Simulation summary

With r2SCAN meta-GGA, we obtain for Sr2HfRuO6 in Fm-3m an abs(m$_{spin}$) on Ru (SOC) of 1.12 μ_B and a net spin magnetic moment including spin–orbit interaction of 1.99 μB per formula unit.
Calculations on CaZn$_5$ in Cmcm, no. 63 with r2SCAN meta-GGA yield an electric field gradient (EFG) V$_{zz}$ at calcium nuclei of 1.51 ×10²¹ V/m², a Ca quadrupolar asymmetry parameter η$_Q$ of 0.08, a modulus of the calcium nuclear quadrupole coupling e²Qq/h of 1.49 MHz and a highest NQR transition frequency for Ca of 0.320 MHz.
With r2SCAN meta-GGA, we obtain for Ta$_3$Ir$_4$Ga in Pmmm, no. 47 a reflectance dip wavelength of 720 nm and a reflectivity at the bottom of the spectral dip of 44 %.
With r2SCAN meta-GGA, we obtain for PdZn15 in P-6m2 a bare intraband plasma frequency ħω_p of 6.91 eV, a smallest principal Drude plasma energy ħω_p of 6.86 eV, a lowest bulk plasmon energy of 13.33 eV, a localized surface plasmon resonance quality factor −ε$_1$/ε$_2$ at 633 nm of 0.28, an absorptance averaged over the solar spectrum in the opaque limit of 26 % and a visible light transmittance of a 10 nm film of 8 %.